We ran LDA on tetragonal Al2GeMn2Pb in P4mm and found that its density of states within about 0.2 eV of the Fermi level is 0.745 states/eV per atom, its spin polarisation near the Fermi level is -66.92 % and its largest spin moment on one atom is 1.554 μB.